Q: What does r²SCAN+rVV10 give for Fm-3m Pt(110) on P21/c Pb2O3(100) (remark: this method failed a lab check: work of separation)?
A: The work of separation (WoS) is 1.64 J/m².

Task: estimate the r²SCAN+rVV10 result for TaB2 (10-11) [P6/mmm] on top of MgB4 (100) [Pnma] (remark: this method failed a lab check: work of separation).
Answer: work of separation (WoS) 1.70 J/m²

Task: estimate the r²SCAN+rVV10 result for Pnma GdAlO3(100) on Pnma YFeO3(100).
Answer: work of separation (WoS) 3.43 J/m², shortest interfacial contact distance 1.91 angstrom and interface dipole potential step ΔV 0.202 eV

Q: What does r²SCAN+rVV10 give for IrO2 (110) [P42/mnm] on top of PrHg (100) [Pm-3m], coincidence cell 4?
A: The work of separation (WoS) is 5.01 J/m², the shortest interfacial contact distance is 2.16 angstrom and the V_CPD is 2.89 eV.

Q: What does r²SCAN+rVV10 give for Zr (0001) [P63/mmc] on top of Gd2BiO2 (001) [I4/mmm]?
A: The work of separation (WoS) is 3.07 J/m², the shortest interfacial contact distance is 2.87 angstrom and the V_CPD is -0.316 eV.

Q: What does r²SCAN+rVV10 give for NiTe2 (0001) [P-3m1] on top of NbN (10-11) [P-6m2]?
A: The work of separation (WoS) is 2.20 J/m², the shortest interfacial contact distance is 2.74 angstrom and the V_CPD is 1.05 eV.

Q: What does r²SCAN+rVV10 give for F-43m AlSb(111)B on R-3m Bi4Te3(10-14)?
A: The work of separation (WoS) is 0.777 J/m², the shortest interfacial contact distance is 2.61 angstrom and the interface dipole potential step ΔV is 0.280 eV.

Q: What does r²SCAN+rVV10 give for LiF (100) [Fm-3m] on top of RbO (011) [Immm], coincidence cell 2?
A: The work of separation (WoS) is 0.185 J/m², the shortest interfacial contact distance is 3.07 angstrom and the interface dipole potential step ΔV is 0.121 eV.

Q: What does r²SCAN+rVV10 give for InP (111)B [F-43m] on top of Li2CeP2 (0001) [P-3m1]?
A: The work of separation (WoS) is 0.993 J/m², the shortest interfacial contact distance is 2.40 angstrom and the interface dipole potential step ΔV is 1.69 eV.

Q: What does r²SCAN+rVV10 give for Fm-3m LaS(100) on Immm V3B4(001)?
A: The work of separation (WoS) is 2.27 J/m², the shortest interfacial contact distance is 2.35 angstrom and the V_CPD is -2.07 eV.

Q: What does r²SCAN+rVV10 give for KNbO3 (010) [Amm2] on top of SrZrO3 (110) [Pm-3m], coincidence cell 2?
A: The work of separation (WoS) is 2.60 J/m², the shortest interfacial contact distance is 2.03 angstrom and the interface dipole potential step ΔV is 0.503 eV.

Task: estimate the r²SCAN+rVV10 result for Ta (110) [Im-3m] on top of GeTe (11-20) [R3m] (remark: this method failed a lab check: work of separation).
Answer: work of separation (WoS) 2.78 J/m²

Task: estimate the r²SCAN+rVV10 result for PtCoO2 (0001) [R-3m] on top of LaSn3 (100) [Pm-3m].
Answer: work of separation (WoS) 4.54 J/m², shortest interfacial contact distance 2.53 angstrom and V_CPD 0.709 eV

Q: What does r²SCAN+rVV10 give for Fm-3m Li3Sb(111) on Fm-3m Mg2Ge(111)?
A: The work of separation (WoS) is 1.25 J/m², the shortest interfacial contact distance is 2.68 angstrom and the interface dipole potential step ΔV is -0.418 eV.

Task: estimate the r²SCAN+rVV10 result for SrCl2 (110) [Fm-3m] on top of AgCd2GaS4 (100) [Pmn21].
Answer: work of separation (WoS) 0.393 J/m², shortest interfacial contact distance 2.25 angstrom and interface dipole potential step ΔV -1.12 eV

Q: What does r²SCAN+rVV10 give for Cr (110)/CaZrO3 (001) (orthorhombic perovskite structure) (remark: this method failed a lab check: a work of adhesion's change between two substrates)?
A: The interfacial cleavage energy is 2.00 J/m², the work of adhesion (capped at twice the metal surface energy) is 2.00 J/m² and the wetting angle is 111 deg.

Q: What does r²SCAN+rVV10 give for CdS (11-20) [P63mc] on top of PtS (101) [P42/mmc]?
A: The work of separation (WoS) is 1.03 J/m², the shortest interfacial contact distance is 2.39 angstrom and the interface dipole potential step ΔV is 0.00614 eV.

Q: What does r²SCAN+rVV10 give for RuAl (100) [Pm-3m] on top of Fe (100) [Im-3m], coincidence cell 4?
A: The work of separation (WoS) is 6.72 J/m², the shortest interfacial contact distance is 2.52 angstrom and the V_CPD is 0.562 eV.

Q: What does r²SCAN+rVV10 give for Cr (100) [Im-3m] on top of NaF (100) [Fm-3m] (remark: this method failed a lab check: work of separation)?
A: The work of separation (WoS) is 0.364 J/m².

Task: estimate the r²SCAN+rVV10 result for MgTi2O5 (001) [Cmcm] on top of MoO3 (100) [Pnma].
Answer: work of separation (WoS) 0.308 J/m², shortest interfacial contact distance 2.16 angstrom and interface dipole potential step ΔV -0.935 eV

Task: estimate the r²SCAN+rVV10 result for ZrB2 (10-11) [P6/mmm] on top of HfMo2 (111) [Fd-3m].
Answer: work of separation (WoS) 4.65 J/m², shortest interfacial contact distance 2.21 angstrom and V_CPD -0.574 eV

Q: What does r²SCAN+rVV10 give for R-3m PdCoO2(01-12) on Fm-3m NaCl(110), fit 3 (remark: this method failed a lab check: work of separation)?
A: The work of separation (WoS) is 0.489 J/m².

Task: estimate the r²SCAN+rVV10 result for MgCl2 (0001) [P-3m1] on top of KDyS2 (10-14) [R-3m].
Answer: work of separation (WoS) 0.196 J/m², shortest interfacial contact distance 3.26 angstrom and interface dipole potential step ΔV -0.203 eV

Task: estimate the r²SCAN+rVV10 result for P6/mmm Li3N(10-10) on R-3m KPrO2(10-14).
Answer: work of separation (WoS) 1.21 J/m², shortest interfacial contact distance 1.86 angstrom and interface dipole potential step ΔV 0.221 eV

Task: estimate the r²SCAN+rVV10 result for Im-3m W(110) on Fm-3m TiC(100).
Answer: work of separation (WoS) 4.49 J/m², shortest interfacial contact distance 2.13 angstrom and V_CPD 0.388 eV

Q: What does r²SCAN+rVV10 give for W (100) [Im-3m] on top of LiF (100) [Fm-3m] (remark: this method failed a lab check: work of separation)?
A: The work of separation (WoS) is 0.444 J/m².

Task: estimate the r²SCAN+rVV10 result for Cmcm YGe(010) on Fm-3m K2O(111) (remark: this method failed a lab check: work of separation).
Answer: work of separation (WoS) 0.942 J/m²

Q: What does r²SCAN+rVV10 give for Cu (110) [Fm-3m] on top of CuI (110) [F-43m] (remark: this method failed a lab check: work of separation)?
A: The work of separation (WoS) is 1.28 J/m².

Q: What does r²SCAN+rVV10 give for MgAl2O4 (110) [Fd-3m] on top of ZrOS (110) [P213]?
A: The work of separation (WoS) is 1.92 J/m², the shortest interfacial contact distance is 1.79 angstrom and the interface dipole potential step ΔV is -0.914 eV.

Q: What does r²SCAN+rVV10 give for Al (111) [Fm-3m] on top of InF3 (01-12) [R-3c], coincidence cell 2 (remark: this method failed a lab check: work of separation)?
A: The work of separation (WoS) is 1.51 J/m².

Task: estimate the r²SCAN+rVV10 result for TaB2 (10-12) [P6/mmm] on top of BaTe (100) [Fm-3m] (remark: this method failed a lab check: work of separation).
Answer: work of separation (WoS) 1.34 J/m²

Q: What does r²SCAN+rVV10 give for K (100) [Im-3m] on top of MgSb2O6 (001) [P42/mnm] (remark: this method failed a lab check: work of separation)?
A: The work of separation (WoS) is 2.51 J/m².